Compound, Space group, Case, Method, Density of states within about 0.4 eV of the Fermi level [states/eV per atom]
orthorhombic In₂Al₂NAs₃, Amm2, "point defect Cd_In (next to 2 As and 2 N), 25% Cd substitution", SOGGA, 0.255